Computed values

Compound	Case	Theory	Result
fluorinated bixbyite In2O3(111), with 3.4 bridging F per nm²	recoil ejection of F from the surface, kick 50° from the outward normal at a random open azimuth to the F atom, which has 2 F-In bonds to the surface and is outermost, 1.78 nm² cell at 0 K, one trajectory after a recoil of 9.617 eV	r²SCAN molecular dynamics	change in potential energy ΔU at t = 8.27 fs 0.54 eV; change in potential energy ΔU at t = 16.97 fs 1.67 eV; change in potential energy ΔU at t = 28.74 fs 3.17 eV; change in potential energy ΔU at t = 41.97 fs 4.04 eV; change in potential energy ΔU at t = 58.73 fs 4.39 eV
initially clean W(110) surface with H at a coverage of 10.6 × 10¹⁴ cm⁻²	recoil ejection of W from the surface, kick along the outward normal to W, 10 W-W and 3 W-H bonds to the surface, 1.06 Å below the highest atom, 0.85 nm² cell at 0 K, one trajectory at 11.64 eV recoil	r²SCAN molecular dynamics	change in potential energy ΔU at t = 16.19 fs 1.42 eV; change in potential energy ΔU at t = 31.59 fs 3.07 eV; change in potential energy ΔU at t = 48.81 fs 4.69 eV; change in potential energy ΔU at t = 70.35 fs 6.52 eV; change in potential energy ΔU at t = 94.55 fs 8.03 eV; change in potential energy ΔU at t = 125.14 fs 9.20 eV